First-principles data

[HSE06 on r²SCAN geometries] amorphous In-Ga-O with In:Ga = 1:5, Ga atom (bonded to 4 O; 3.03 Å from the defect) at an O vacancy holding two H (charge +2; as one H on metal and a hydroxyl; the missing O was bonded to 1 In and 2 Ga; nearest metals Ga at 1.8 Å, Ga at 1.9 Å, In at 2.3 Å, Ga at 3.1 Å and Ga at 3.3 Å) (remark: such values missed their lab check; a learned potential made the glass; the sign means little, as η is near 1): ⁷¹Ga quadrupole coupling constant (C_Q) = -18.9 MHz
[DFT-r2SCAN] Ga2O3 (amorphous), Ga atom (bonded to 5 O; 3.19 Å from the defect) at an O vacancy (charge 0; the missing O was bonded to 3 Ga; nearest metals Ga at 1.4 Å, Ga at 1.5 Å, Ga at 2.8 Å, Ga at 3.2 Å and Ga at 3.3 Å) (remark: such values missed their lab check; a learned potential made the glass; the sign means little, as η is near 1): ⁷¹Ga quadrupole coupling constant (C_Q) = -14.1 MHz, EFG asymmetry parameter η = 0.93
[DFT-r2SCAN] amorphous Ga-Zn-O with Ga:Zn = 2:1, Ga atom (neighbours O at 1.83, 1.83, 1.85 and 1.88 Å; nearest metal Ga at 2.88 Å; 1.93 Å from the defect) at an O vacancy (charge +2; the missing O was bonded to 2 Ga and 1 Zn; nearest metals Ga at 1.9 Å, Ga at 2.2 Å, Zn at 2.5 Å, Ga at 3.4 Å and Ga at 3.5 Å) (remark: such values missed their lab check; a learned potential made the glass; the sign means little, as η is near 1): ⁷¹Ga quadrupole coupling constant (C_Q) = -23.1 MHz, EFG asymmetry parameter η = 0.90
[DFT-r2SCAN] non-crystalline In–Ga–Zn oxide with [In]:[Ga]:[Zn] = 1:4:1, Ga atom (bonded to 4 O; to 5 O without the defect; 2.47 Å from the defect) at an O vacancy holding one H (charge +1; as H on metal; the missing O was bonded to 1 In and 3 Ga; nearest metals Ga at 1.9 Å, Ga at 2.1 Å, Ga at 2.5 Å, In at 2.5 Å and Ga at 3.2 Å) (remark: such values missed their lab check; a learned potential made the glass): ⁷¹Ga quadrupole coupling constant (C_Q) = 17.1 MHz, EFG asymmetry parameter η = 0.69
[LAK on r²SCAN geometries] amorphous In-Ga-O with In:Ga = 1:2, Ga atom (bonded to 5 O; to 4 O without the defect; 3.98 Å from the defect) at an O vacancy (charge 0; the missing O was bonded to 3 Ga; nearest metals Ga at 1.4 Å, Ga at 1.6 Å, Ga at 2.3 Å, In at 3.2 Å and In at 3.7 Å) (remark: such values missed their lab check; a learned potential made the glass; includes a lasting rearrangement of the glass; the sign means little, as η is near 1): ⁷¹Ga quadrupole coupling constant (C_Q) = 19.0 MHz
[r²SCAN with semicore states] amorphous Ga-Zn-O with Ga:Zn = 5:1, Ga atom (bonded to 4 O at 1.79 to 1.89 Å) (the higher in coupling of 2 such), defect-free, quenched sample 8 (remark: such values missed their lab check; a learned potential made the glass): ⁷¹Ga quadrupole coupling constant (C_Q) = 15.0 MHz
[DFT-r2SCAN] non-crystalline In–Ga–Zn oxide with [In]:[Ga]:[Zn] = 2:3:1, Ga atom (bonded to 4 O; 2.61 Å from the defect) at interstitial H (charge +1; as a hydroxyl; nearest metals Ga at 2.3 Å, Ga at 2.6 Å, In at 2.6 Å, In at 3.0 Å and Ga at 3.0 Å) (remark: such values missed their lab check; a learned potential made the glass): ⁷¹Ga quadrupole coupling constant (C_Q) = 9.1 MHz, EFG asymmetry parameter η = 0.44